Crystal, System, Method, Remark, Result
rearranged amorphous Si3N4 with NH2 and NH groups, "one impact of a neutral 25 eV He atom, 0° off-normal, 0 K slab, initial line of flight 1.12 Å from N (z = 4.2 Å) and 0.41 Å from Si (z = 5.2 Å), depth z positive into the slab from the outermost host atom", r²SCAN molecular dynamics, "the pseudopotentials make the closest collision's repulsion too low; one trajectory, not a mean; a learned potential made the glass", depth of the projectile (at 11.7 fs) 3.04 Å; depth of the projectile (at 13.7 fs) 3.68 Å; depth of the projectile (at 17 fs) 4.48 Å; depth of the projectile (at 21.9 fs) 4.32 Å; depth of the projectile (at 31.2 fs) 2.61 Å; depth of the projectile (at 44 fs) 0.76 Å
monoclinic-phase HfO2(-111) without adsorbates, "one impact of a neutral 25 eV Ar atom, θ = 55°, impact parameters 1.80 Å to Hf at 1.2 Å below the top and 1.58 Å to O at 0.4 Å below the top, T = 0 K, depth z positive into the slab from the highest host atom, z < 0 above it", r²SCAN molecular dynamics, "one trajectory, not a mean", depth of the projectile (at 1.2 fs) -2.89 Å; depth of the projectile (at 7.1 fs) -2.51 Å; depth of the projectile (at 13 fs) -2.14 Å; depth of the projectile (at 18.9 fs) -1.77 Å; depth of the projectile (at 24.8 fs) -1.40 Å; depth of the projectile (at 30.8 fs) -1.04 Å
"Mo(110) with 0.5 ML O in threefold hollows, (2×1)", "one impact of a neutral 50 eV Ar atom, off-normal angle 75°, line of incidence missing O at 1.1 Å above the top by 1.77 Å and O at 1.1 Å above the top by 0.94 Å, substrate at 0 K, z measured downward from the highest host atom, z < 0 above", r²SCAN molecular dynamics, "one trajectory, not a mean", depth of the projectile (at 0.8 fs) -4.44 Å; depth of the projectile (at 5 fs) -4.27 Å; depth of the projectile (at 9.2 fs) -4.11 Å; depth of the projectile (at 13.4 fs) -3.94 Å; depth of the projectile (at 17.6 fs) -3.77 Å; depth of the projectile (at 21.7 fs) -3.60 Å
adsorbate-free TiN(100), "one impact of a neutral 25 eV Ar atom, along the surface normal, projectile path 1.08 Å from N at the top and 1.12 Å from Ti 0.2 Å down from the top, 0 K slab, depths from the highest atom of the host, negative above it", r²SCAN molecular dynamics, "one trajectory, not a mean", depth of the projectile (at 1.2 fs) -3.92 Å; depth of the projectile (at 7.1 fs) -3.27 Å; depth of the projectile (at 13 fs) -2.62 Å; depth of the projectile (at 19 fs) -1.97 Å; depth of the projectile (at 25.5 fs) -1.33 Å; depth of the projectile (at 30.4 fs) -0.97 Å